Simulation summary

Task: estimate the r2SCAN with HSE06 band edges result for the point defect Zr_Tm in AgSe2Tm in P2_12_12_1.
Answer: 300 K emission peak width (FWHM) for capture of a VBM hole by the 0 charge state 0.27 eV

Q: What does DFT (r2SCAN) give for Mn as a dilute alloying solute in 2H AlCu3 martensite (remark: it replaces Al; with a chemical potential of -0.69 eV for the replaced atom)?
A: The E_sol relative to the pure solute element is 0.08 eV.

Task: estimate the r2SCAN+rVV10 result for CrNbSe5 in P2_1/m.
Answer: distance between nearest selenium atoms 2.37 Å, d_NN(Cr–Se) 2.47 Å and d_NN(Nb–Se) 2.64 Å

Q: What does r2SCAN with HSE06 band edges give for the point defect C_Si in BaRh2Si9 in C2/c (at (0, 0.75, 0.25), Wyckoff 4e, for the growth condition that minimizes the defect's E_f)?
A: The energy of defect formation with the Fermi level at the gap centre is 2.08 eV.

Task: estimate the r2SCAN+rVV10 result for C9H10AgNO3 (001) in P2_1 (terminated by 2 H over O, from the bulk band edges).
Answer: E_vac − E_CBM 1.82 eV

Q: What does hybrid DFT (HSE06) give for BeMgP4Si2 (101) in I-4 (terminated by P over Be, from the bulk band edges)?
A: The E_vac − E_CBM is 4.36 eV.

Q: What does hybrid DFT (HSE06) give for B3CoLaO7 (221) in Cmme (terminated by 2 O over B, from the bulk band edges)?
A: The valence band maximum below the vacuum level is 6.63 eV.

Q: What does hybrid DFT (HSE06) give for the point defect H_i in F12Sb2Sr in P-1 (remark: further charges may be stable)?
A: The (+/-) thermodynamic transition level above the valence band edge is 5.18 eV and the (+/-) thermodynamic transition level below the conduction band edge is 2.06 eV.

Task: estimate the r2SCAN+U result for the (1-11) surface of AgMoF6 in P-1 (ending in F over 2 F, from the bulk band edges).
Answer: valence band maximum below the vacuum level 6.96 eV

Q: What does DFT (r2SCAN) give for the (10-11) surface of MoRu3 in P63/mmc (ending in MoRu over 2 Ru)?
A: The mean in-plane tensile surface stress is 2.8 N/m.

Q: What does r2SCAN+rVV10 give for the (110) surface of Sr2SeS in P4/mmm (ending in Sr2SeS over Sr2SeS, from the bulk band edges)?
A: The valence band maximum below the vacuum level is 4.84 eV.

Q: What does DFT (r2SCAN) give for F on O's site next to Zr on Si's site in α-quartz SiO2 in P3221?
A: The metastable (+/0) thermodynamic transition level above the valence band edge is 4.98 eV and the metastable (0/-) thermodynamic transition level above the valence band edge is 3.80 eV.

Task: estimate the DFT (r2SCAN) result for Sc as a dilute alloying solute in face-centered cubic platinum (remark: it replaces Pt).
Answer: E_sol relative to the pure solute element -4.41 eV, heat of solution ΔH_sol at the solubility limit 0.25 eV, misfit volume ΔV 2.0 Å³ per solute atom and vacancy–solute binding energy at the most strongly binding neighbor site -0.11 eV

Q: What does r2SCAN+rVV10 give for RhSb2Y6 (10-10) in P-62m (terminated by Y over Sb)?
A: The Δz of surface Y (positive away from the slab center) is -0.21 Å.

Task: estimate the r2SCAN with HSE06 band edges result for the point defect Cl_O in AsO5Sb in P2_12_12_1 (position 4a, x/a = 0.05, y/b = 0.5, z/c = 0.97).
Answer: (+/-) thermodynamic transition level above the valence band edge 2.83 eV and (+/-) thermodynamic transition level below the conduction band edge 1.14 eV

Task: estimate the hybrid DFT (HSE06) result for the point defect v_Sb in bytízite (Cu3SbSe3) (remark: further charges may be stable).
Answer: (2-/3-) thermodynamic transition level above the valence band edge 0.94 eV and (2-/3-) thermodynamic transition level below the conduction band edge 0.38 eV

Q: What does r2SCAN+rVV10 with HSE06 band edges give for the point defect Mg_In in ClInS4Sb2 in C2/m (in the growth regime where the defect forms most readily)?
A: The energy of defect formation with the Fermi level at the gap centre is 0.63 eV.

Task: estimate the PBE0 result for Mg on Hf's site next to W on Hf's site in HfZrO4 in Pc (an ordered alloy).
Answer: metastable (3-/4-) thermodynamic transition level above the valence band edge 5.73 eV

Q: What does r2SCAN with HSE06 band edges give for the point defect F_i in 4H-silicon carbide?
A: The (+/-) thermodynamic transition level above the valence band edge is 1.00 eV and the (+/-) thermodynamic transition level below the conduction band edge is 2.15 eV.

Q: What does DFT (r2SCAN) give for Ba3Bi2O16P4 (100) in C2/c (terminated by Ba over O)?
A: The E_surf is 0.53 J m⁻².

Task: estimate the hybrid DFT (HSE06) result for the point defect v_Sc in Ba2O6SbSc in Fm-3m (remark: further charges may be stable).
Answer: (0/3-) thermodynamic transition level above the valence band edge 1.14 eV and (0/3-) thermodynamic transition level below the conduction band edge 4.21 eV

Q: What does hybrid DFT (HSE06) give for the (021) surface of TlCuHfS3 in Cmcm (ending in Cu over S, from the bulk band edges)?
A: The E_vac − E_CBM is 3.34 eV.

Q: What does r2SCAN with HSE06 band edges give for the point defect In_Ge in diamond-cubic germanium (in the growth regime where the defect forms most readily)?
A: The defect formation energy ΔH_D,q (q = 0, E_F = E_V) is 0.80 eV and the defect formation energy ΔH_D,q (q = -1, E_F = E_V) is 0.86 eV.

Q: What does r2SCAN with HSE06 band edges give for the point defect Sn_Bi in BiCu2LaO2S2 in P4mm (in the growth regime where the defect forms most readily)?
A: The energy of defect formation with the Fermi level at the gap centre is 1.52 eV.

Q: What does hybrid DFT (HSE06) give for N vacancy in BaSiN2 in Cmce (site 8f at 0 0.1 0.42)?
A: The (3+/2+) thermodynamic transition level above the valence band edge is 0.26 eV, the (3+/2+) thermodynamic transition level below the conduction band edge is 3.86 eV, the (2+/+) thermodynamic transition level above the valence band edge is 0.55 eV, the (2+/+) thermodynamic transition level below the conduction band edge is 3.57 eV, the (+/0) thermodynamic transition level above the valence band edge is 3.02 eV and the (+/0) thermodynamic transition level below the conduction band edge is 1.10 eV.

Q: What does DFT (r2SCAN) give for cubic distrontium silicide (111) in Fm-3m (terminated by Sr over Si)?
A: The calculated surface gap is 0.54 eV.

Task: estimate the hybrid DFT (HSE06) result for the Ca_Hf-Sc_Hf complex in monoclinic hafnium oxide.
Answer: metastable (2-/3-) thermodynamic transition level above the valence band edge 1.38 eV and metastable (2-/3-) thermodynamic transition level below the conduction band edge 4.31 eV

Q: What does DFT (r2SCAN) give for HgS3Zn2 (132) in Fdd2 (terminated by HgS3Zn2 over HgS3Zn2, from the bulk band edges)?
A: The valence band maximum below the vacuum level is 6.14 eV.

Q: What does r2SCAN with HSE06 band edges give for the point defect v_Sr in BaFGaO4Sr2 in I4/mcm (in the growth regime where the defect forms most readily) (remark: further charges may be stable)?
A: The energy of defect formation with the Fermi level at the gap centre is -0.11 eV.

Q: What does r2SCAN with HSE06 band edges give for the point defect Al_Na in Al6F21NaRb2 in C2 (remark: further charges may be stable; By its imaginary polar vibration the perfect crystal would distort at 0 K, and these numbers are for the undistorted form)?
A: The zero-phonon transition energy for hole capture by the q = 0 defect is 7.22 eV, the lattice reorganization energy λ (h⁺ capture, initial q = 0) is 2.35 eV, the mean phonon energy E_ph for capture of a hole by the 0 charge state is 49 meV, the lower limit of the Huang-Rhys parameter for hole capture at q = 0 is 48.4, the crossing-point barrier for nonradiative multiphonon hole capture by the center in charge state 0 is 2.53 eV and the photoluminescence peak energy for radiative recombination of a valence-band hole with the defect in charge state 0 is 4.87 eV.

Task: estimate the DFT (r2SCAN) result for beta-copper(II) orthovanadate (010) (terminated by O (out of CuO) over Cu (out of CuO), O, V, CuO4, V, O and CuO, from the bulk band edges).
Answer: E_vac − E_CBM 5.27 eV

Task: estimate the r2SCAN with HSE06 band edges result for the point defect v_O in cesium sulfate in Pnma (crystallographic site 4c, frac. coords. [0.44, 0.25, 0.59]) (remark: further charges may be stable; From another starting structure this defect rearranged the whole cell, so a lower form exists, its energies are upper limits, and its levels may be wrong).
Answer: 0–0 transition energy for electron capture starting from charge state +1 5.17 eV, Franck–Condon relaxation energy on electron trapping by the +1 charge state 1.70 eV, avg. phonon energy (e⁻ capture at q = +1) 88 meV, configuration-coordinate crossing-point barrier for electron capture by the +1 charge state 1.77 eV, peak photon energy emitted if electron capture by the +1 charge state is radiative 3.47 eV and 300 K emission peak width (FWHM) for capture of a CBM electron by the +1 charge state 0.94 eV